| Compound | System | Functional | Remark | BDE at 0 K [eV] |
|---|---|---|---|---|
| the gas-phase dissociation InH(NMe3) → InH + NMe3 | - | B2GP-PLYP-D3(BJ)//ωB97X-D3(BJ) | not checked against measurements | 0.60 |
| gas-phase dissociation SeCl(OMe) → Se(OMe) + Cl | - | B2GP-PLYP-D3(BJ)//ωB97X-D3(BJ) | not checked against measurements | 2.57 |
| cleavage of the CHF2CF–F bond in gas-phase CHF2CF2 | parent molecule: 1,1,2,2-tetrafluoroethyl radical | PBE0-D3(BJ)//ωB97X-D3(BJ) | not checked against measurements | 5.01 |
| PtBr(CO) → PtBr + CO (gas phase) | - | B2GP-PLYP-D3(BJ)//ωB97X-D3(BJ) | not checked against measurements | 2.69 |
| gas-phase dissociation BMe(NH2)2 → B(NH2)2 + CH3 | - | CCSD(T)//ωB97X-D3(BJ) | not checked against measurements | 4.46 |
| the gas-phase dissociation SiHCl3 → SiHCl2 + Cl | - | CCSD(T)//ωB97X-D3(BJ) | not checked against measurements | 4.73 |
| cleavage of the CF3CH–H bond in gas-phase CF3CH2 | parent molecule: 2,2,2-trifluoroethyl radical | PBE0-D3(BJ)//ωB97X-D3(BJ) | not checked against measurements | 4.69 |
| fragmentation of OsCl into osmium and chlorine atoms in the vapor phase | - | r2SCAN-D4//ωB97X-D3(BJ) | not checked against measurements; includes a large, rough spin-orbit shift | 3.96 |
| the gas-phase dissociation RuH(CO)3 → Ru(CO)3 + H | - | CCSD(T)//ωB97X-D3(BJ) | not checked against measurements | 2.54 |
| gas-phase dissociation SnH(vinyl) → SnH + C2H3 | - | r2SCAN-D4//ωB97X-D3(BJ) | not checked against measurements | 2.52 |
| cleavage of the Ga(OH)2–H bond in gas-phase GaH(OH)2 | - | PBE0-D3(BJ)//ωB97X-D3(BJ) | not checked against measurements | 3.23 |
| cleavage of the SOBr2–O bond in gas-phase SO2Br2 | - | CCSD(T)//ωB97X-D3(BJ) | not checked against measurements | 3.93 |